- Sb$_4$SeTe$_5$ (#8), pressure: 1 GPa: r2SCAN+D3(BJ) computed electronic band gap 0.25 eV
- 6H-CSi (#186): HSE06@PBE computed electronic band gap 2.97 eV [measured: band gap = 2.9 eV (6H, 300 K, indirect)]
- Ga$_2$InO$_6$Y (#164): GW (G₀W₀@PBE) computed electronic band gap 3.45 eV
- In2PCl (P-6m2): HSE06 computed electronic band gap 1.06 eV